| crystal | space group | method | n_HSE06 | optical birefringence from the HSE06 hybrid functional |
|---|---|---|---|---|
| Zn₂GeS₄ | I-42m | HSE06, on the structure from B3LYP, of the electrons alone, at long wavelengths | 2.245 | 0.050 |
| CdNi₂TeO₆ | R3 | HSE06, on the structure from r²SCAN+U, of the electrons alone, at long wavelengths | 2.053 | 0.024 |
| lithium tellurate | P4₁22 | HSE06, on the structure from r²SCANh, of the electrons alone, at long wavelengths | 1.741 | 0.028 |
| K₂Hg₃Ge₂Se₈ | Aea2 | HSE06, on the structure from r²SCAN, of the electrons alone, at long wavelengths | 2.358 | 0.246 |
| Ba5Y8Mn4O21 | I4/m | HSE06, on the structure from r²SCAN+U, of the electrons alone, at long wavelengths | 2.010 | 0.019 |
| copper chromite | I4₁/amd | HSE06, on the structure from r²SCAN+U, of the electrons alone, at long wavelengths | 2.316 | 0.064 |
| chalcopyrite MgSnAs₂ | - | HSE06, on the structure from r²SCANh, of the electrons alone, at long wavelengths | 3.037 | 0.110 |
| Cd2Sb2O7 | Fd-3m | HSE06, on the structure from r²SCAN, of the electrons alone, at long wavelengths | 1.996 | 0.000 |